First-principles data

We ran r2SCAN on Y2Pt4CuSb3 (P-4m2) and found that its cell volume per atom is 20.7 Å^3/atom.
We ran r2SCAN on NpTaO5 (C2/c, #15) and found that its cell volume per atom is 13.9 Å^3/atom.
We ran r2SCAN on Rb2UB2O7 (C2/c, #15) and found that its cell volume per atom is 16.0 Å^3/atom.
We ran r²SCAN+rVV10 on Y4InS2 (Cmcm, #63) and found that its cell volume per atom is 24.9 Å^3/atom.
We ran r2SCAN on Ba2Ag4ZnIn3 (P-4m2, #115) and found that its cell volume per atom is 26.3 Å^3/atom.
We ran r2SCAN on Li4CrVTe2O12 (P1, #1) and found that its cell volume per atom is 9.7 Å^3/atom.
We ran r²SCAN+U on Bi2Cr3O8 (P6_3mc, #186) and found that its cell volume per atom is 13.8 Å^3/atom.
We ran r2SCAN on CaRu2Zn3 (P6/mmm, #191) and found that its cell volume per atom is 16.6 Å^3/atom.